* HMnO2 [#14]: DFT (LDA) near-Fermi-level density of states (DOS, window half-width ≈ 0.4 eV) 0.422 states/eV per atom, spin polarisation near the Fermi level -91.69 %, largest atomic spin magnetic moment 1.869 Bohr magnetons
* Pd3Ni4 [#166], magnetic moments reversed on every other (11-20) plane: DFT-PBE (remark: doubtful) near-Fermi-level density of states (DOS, window half-width ≈ 0.4 eV) 1.873 states/eV per atom
* TaNb2WC2 [#156], biaxial ε∥ = -2%, (0001) plane: vdW-DF near-Fermi-level density of states (DOS, window half-width ≈ 0.4 eV) 0.395 states/eV per atom
* GeBiGa3Te7 [#156]: r²SCAN+rVV10 (remark: doubtful: the average over energy may be far from the value at the Fermi level itself, and can even change the other way) near-Fermi-level density of states (DOS, window half-width ≈ 0.4 eV) 0.290 states/eV per atom
* VWTi2O8 [Pmmm], on the lattice of HfWTi2O8: DFT (LDA) (remark: doubtful: the average over energy may be far from the value at the Fermi level itself, and can even change the other way) near-Fermi-level density of states (DOS, window half-width ≈ 0.4 eV) 0.567 states/eV per atom, spin polarisation near the Fermi level 38.16 %
* TiV3O8 [#10], at a pressure of 5 GPa: rSCAN near-Fermi-level density of states (DOS, window half-width ≈ 0.4 eV) 0.399 states/eV per atom, spin polarisation near the Fermi level 99.48 %, largest atomic spin magnetic moment 1.285 Bohr magnetons
* Co4Pt2TiNiAl8 [#44]: PW91 near-Fermi-level density of states (DOS, window half-width ≈ 0.4 eV) 0.542 states/eV per atom
* Al4HfZrC5 [R3m], -3% biaxial strain in the (11-20) plane: DFT (LDA) near-Fermi-level density of states (DOS, window half-width ≈ 0.4 eV) 0.159 states/eV per atom
* KCo2Zn9 [#191], at a pressure of 9 GPa: DFT-PBEsol near-Fermi-level density of states (DOS, window half-width ≈ 0.4 eV) 0.658 states/eV per atom
* HfTaAl3C4 [#187], uniaxially strained by -1.6% along [1-100]: DFT-PBEsol near-Fermi-level density of states (DOS, window half-width ≈ 0.4 eV) 0.134 states/eV per atom, strain energy Es 3.055 meV/atom, applied uniaxial stress (σ > 0 for tension) -5.579 GPa
* Hf2Zr4C3N3 [#12]: DFT-PBEsol near-Fermi-level density of states (DOS, window half-width ≈ 0.4 eV) 0.248 states/eV per atom
* CrTiCN [#8]: r²SCAN+rVV10 near-Fermi-level density of states (DOS, window half-width ≈ 0.4 eV) 0.156 states/eV per atom, largest atomic spin magnetic moment 2.292 Bohr magnetons
* SnSi7C4 [#156]: AM05 near-Fermi-level density of states (DOS, window half-width ≈ 0.4 eV) 0.219 states/eV per atom
* HfTiSi2 [Pmc21], +4.5% biaxial strain in the (001) plane: revTPSS near-Fermi-level density of states (DOS, window half-width ≈ 0.4 eV) 0.352 states/eV per atom
* GeGa4Te7 [#164]: rev-vdW-DF2 near-Fermi-level density of states (DOS, window half-width ≈ 0.4 eV) 0.454 states/eV per atom
* TaMoSn2S8 [Pmm2], +0.5% biaxial strain in the (010) plane: r²SCAN+D3(BJ) near-Fermi-level density of states (DOS, window half-width ≈ 0.4 eV) 0.327 states/eV per atom, strain energy Es 0.555 meV/atom, average in-plane stress (tensile positive) 0.874 GPa
* Nb7Co6 [#166], uniaxially strained by -1% along [0001]: MS2 near-Fermi-level density of states (DOS, window half-width ≈ 0.4 eV) 0.938 states/eV per atom
* MnPO4 [Cmcm], -2% biaxial strain in the (001) plane: DFT-PBEsol near-Fermi-level density of states (DOS, window half-width ≈ 0.4 eV) 0.138 states/eV per atom, spin polarisation near the Fermi level 99.61 %, largest atomic spin magnetic moment 3.612 Bohr magnetons
* CsKWF6 [#129]: DFT (LDA) (remark: doubtful) near-Fermi-level density of states (DOS, window half-width ≈ 0.4 eV) 0.842 states/eV per atom
* MnFePt2 [#47]: revPBE near-Fermi-level density of states (DOS, window half-width ≈ 0.4 eV) 0.620 states/eV per atom, largest atomic spin magnetic moment 3.412 Bohr magnetons
* PdSe2 [Pa-3]: PW91 near-Fermi-level density of states (DOS, window half-width ≈ 0.4 eV) 0.566 states/eV per atom
* NaLi2Te3 [#189]: DFT (LDA) near-Fermi-level density of states (DOS, window half-width ≈ 0.4 eV) 0.339 states/eV per atom
* CuIn4GaS8 [#216], +2% (111) biaxial strain, out-of-plane dimension fixed: DFT-PBE near-Fermi-level density of states (DOS, window half-width ≈ 0.4 eV) 0.104 states/eV per atom, strain energy Es 7.743 meV/atom, average in-plane stress (tensile positive) 2.962 GPa
* AgCu2In [P3m1]: DFT-r2SCAN (remark: doubtful) near-Fermi-level density of states (DOS, window half-width ≈ 0.4 eV) 0.243 states/eV per atom
* V2WMoTe8 [#156], biaxial ε∥ = -0.5%, (0001) plane: revTPSS near-Fermi-level density of states (DOS, window half-width ≈ 0.4 eV) 0.312 states/eV per atom, spin polarisation near the Fermi level -18.48 %, largest atomic spin magnetic moment 0.917 Bohr magnetons
* Pb2Si6CGe7 [#156]: DFT-PBEsol near-Fermi-level density of states (DOS, window half-width ≈ 0.4 eV) 0.212 states/eV per atom
* Cd3Sn2MgS6 [#99]: DFT-r2SCAN (remark: doubtful) near-Fermi-level density of states (DOS, window half-width ≈ 0.4 eV) 0.075 states/eV per atom
* Si4GeC2Sn [#6], Pm atomic arrangement with 57% mixed pairs: DFT-PBEsol near-Fermi-level density of states (DOS, window half-width ≈ 0.4 eV) 0.167 states/eV per atom, total energy minus that of the Pm configuration in which 71% of pairs are unlike 48.60 meV/atom
* Pt4Ni2CuAgAl8 [#44], biaxial ε∥ = +2%, (001) plane: DFT-r2SCAN near-Fermi-level density of states (DOS, window half-width ≈ 0.4 eV) 0.277 states/eV per atom
* Hf7CN6 [R-3m]: DFT-PBEsol near-Fermi-level density of states (DOS, window half-width ≈ 0.4 eV) 0.281 states/eV per atom
* WNb2ReS8 [#25], biaxial ε∥ = -2%, (001) plane: r²SCAN+D3(BJ) near-Fermi-level density of states (DOS, window half-width ≈ 0.4 eV) 0.251 states/eV per atom, strain energy Es 7.567 meV/atom, average in-plane stress (tensile positive) -3.253 GPa
* WMoGe2Si2 [#8], biaxial ε∥ = -2%, (010) plane: DFT-PBE near-Fermi-level density of states (DOS, window half-width ≈ 0.4 eV) 0.183 states/eV per atom, strain energy Es 16.21 meV/atom, average in-plane stress (tensile positive) -9.234 GPa